Task: estimate the HISS result for hafnium-site osmium (OsHf) in m-hafnium oxide (net spin 2 μB at charge +2 and 3 μB at charge +1) (remark: a lower electronic state was found; the carrier changes its orbital on the way; the host also self-traps holes; from an extrapolated curve; such barriers missed their lab check, and real ones can be far lower).
Answer: classical capture barrier from the configuration-coordinate curves (hole capture at charge +1) 0.00 eV

Q: What does DD-r2SCAN give for iron at an interstitial site (Fe_i) in quartz (silica) (P3_221) (net spin 3 μB at charge +1 and 4 μB at charge 0, in a metastable form at charge +1) (remark: one vibration describes it poorly; such values missed their lab check)?
A: The Huang Rhys factor (charge +1, from the geometry of charge 0) is 74, the effective phonon energy (charge +1, along the +1/0 configuration coordinate) is 49 meV, the effective phonon energy (charge 0, along the +1/0 configuration coordinate) is 24 meV and the emission width at 0 K (hole capture at charge 0) is 0.53 eV.

Q: What does r2SCAN-D4//ωB97X-D3(BJ) give for the gas-phase dissociative electron attachment e⁻ + TiCl4(AsH3) → TiCl3(AsH3)⁻ + Cl (remark: not checked against measurements)?
A: The thermochemical threshold energy at 0 K is 1.88 eV.

Task: estimate the rev-vdW-DF2 result for the reaction SiH2I2* → SiH2I* + I* on Co/Si-terminated CoSi(100) (remark: not checked against measurements; an adsorbate has partly split).
Answer: reaction energy (each species adsorbed separately) -0.47 eV

Task: estimate the DD-r2SCAN result for the tin-vacancy pair (SnGa–VGa) in β-gallium oxide (C2/m) (in its lowest form at each charge) (remark: not checked against measurements).
Answer: relaxation volume (charge -2, Fermi level at the valence band top) 7.4 Å³, relaxation volume (charge -2, Fermi level at the conduction band bottom) -7.0 Å³, slope of the formation energy with tensile biaxial strain in the (001) plane (charge -2, Fermi level at the valence band top) -41 meV/% and slope of the formation energy with tensile strain under uniaxial stress along [100] (charge -2, Fermi level at the valence band top) -98 meV/%

Task: estimate the r2SCAN+rVV10 result for a slab model of the orthorhombic Pca21 ZrO2 (010) surface (free-standing, 2 cation layers) (polar axis c, in-plane lattice relaxed, with areas as cut, bare) (remark: not checked against measurements; the film left that phase as it relaxed, and what it became depends on the search).
Answer: effective coordination number in cation layer 1 (counted from the surface, mean of both faces) 4.9

Q: What does PBE0-D3(BJ) give for the gas-phase reaction SnMe3(CH2Ph) → SnMe3 + CH2Ph?
A: The bond dissociation enthalpy at 298 K is 235.2 kJ/mol and the reaction entropy at 298 K and 1 bar is 178 J/(mol K).

Task: estimate the RPBE on rescaled r2SCAN geometries result for a free-standing 3.11 nm thick (111) film of Ir (Fm-3m) (14 atomic layers).
Answer: density of states at the Fermi level 1.08 states/(eV atom)

Q: What does HSE06-D3(BJ)//r2SCAN+rVV10 give for MoO2Cl2 adsorbed on a full inhibitor layer of phenol (bound by phenol + OH* → C6H5O* + H2O; 3.6 per nm²), less one molecule per cell, on a-Al2O3 slab with 7.2 surface OH per nm² (1.11 nm² cell) (remark: not checked against measurements; one patch of a glass that a learned potential made; the slab has a lower form)?
A: The molecular adsorption energy (negative if bound) is -1.15 eV.

Task: estimate the RPBE//r2SCAN+rVV10 result for the reaction SiH4(g) → SiH3* + H* (dissociative adsorption) at the two atoms of one dimer (bare Si and bare Si) on clean Si(001)-2×1 (2.36 nm² cell) (remark: not checked against measurements).
Answer: adsorption energy before reaction (negative if bound) 0.01 eV and reaction energy (from the separated reactants to the product) -1.65 eV

Task: estimate the r2SCAN result for a Zn atom (bonded to 5 O and 1 H; to 5 O without the defect; 1.84 Å from the defect) at an O vacancy holding two H (charge 0; as two H on metals; the missing O was bonded to 1 In and 2 Ga; nearest metals Ga at 2.0 Å, Ga at 2.0 Å, In at 2.4 Å, Zn at 2.9 Å and Zn at 3.0 Å) in amorphous InGaZnO4 (remark: such values missed their lab check; a learned potential made the glass).
Answer: quadrupole coupling C_Q of ⁶⁷Zn -15.2 MHz and field-gradient asymmetry η 0.28

Task: estimate the RPBE on r2SCAN geometries result for an Zn atom dissolved interstitially in amorphous Ti42C17N41 (relaxed from the largest voids, mean over sites) (remark: not checked against measurements; a learned potential made the glass).
Answer: solution energy (against bulk Zn) 0.78 eV